First-principles data

Q: What does r²SCAN give for AgZnGaTe₃ (C222₁) (elements: metals)?
A: The minimum site-exchange energy of two unlike atoms is 0.19 eV.

Q: What does r²SCAN give for the (104) surface of Fe4Al3Si (P4/mmm)?
A: The work function is 4.63 eV.

Q: What does RPBE give for Hf3TiN2 (Amm2) (remark: −3.08 eV on another face)?
A: The ΔE_CO* (RPBE) is -2.187 eV.

Task: estimate the HISS result for Na₂CdSiO₄ (Pc).
Answer: calculated HISS band gap 5.09 eV and calculated smallest vertical gap relative to the band gap E_g, both from HISS 0.09 eV

Task: estimate the r²SCAN result for the (221) face of FeNi₅Al₂ (Cmmm).
Answer: work function 4.86 eV

Q: What does HSE06 give for Gd₇LuNi₈O₁₆ (P1̄)?
A: The ρ is 6.52 g cm⁻³ and the signed distance to the hull of all other phases (positive above) is 124 meV atom⁻¹.

Task: estimate the r²SCAN result for LiGaSe2 (Pna21).
Answer: ΔH_f -1.05 eV atom⁻¹

Q: What does r²SCAN+rVV10 give for CdZnPb2Sb4 (I-4)?
A: The ρ is 6.55 g cm⁻³, the signed distance to the hull of all other phases (positive above) is 97 meV atom⁻¹, the cohesive energy of the solid is 2.52 eV atom⁻¹ and the DOS at the Fermi level is 0.08 per eV per atom.

Task: estimate the r²SCAN result for Lu₇Ru₂Te₂ (Imm2).
Answer: shear modulus 36 GPa and E 92 GPa

Task: estimate the the study of a defect (r²SCAN+rVV10, against HSE06's band edges, with one trapped carrier's self-interaction removed) result for a Na_Cd center in MgCd₃S₄ (P4̄3m).
Answer: defect formation enthalpy at mid-gap E_F under the growth conditions most favourable to the defect 0.71 eV

Task: estimate the r²SCAN result for the (101̄0) face of CoCN₂ (P6₃/mmc).
Answer: surface energy σ 0.59 J/m²

Task: estimate the HSE06 result for Y₂O₂(CN₂) (P3̄m1).
Answer: ΔH_f -2.27 eV atom⁻¹

Task: estimate the r²SCAN+rVV10 result for MgZn₃Te₄ (P4̄3m).
Answer: bulk modulus K 48 GPa

Q: What does r²SCAN give for the (112) face of HfMoAl (Cmcm)?
A: The work function is 3.67 eV.

Q: What does r²SCAN give for the (11-1) surface of Sr2InTaO6 (P21/c)?
A: The surface energy σ is 1.28 J/m².

Q: What does RPA, on RPBE's structures give for the (0001) face of Ni₃In₂Se₂ (R3̄m)?
A: The ΔE_ads of CO at the RPA level is -0.32 eV.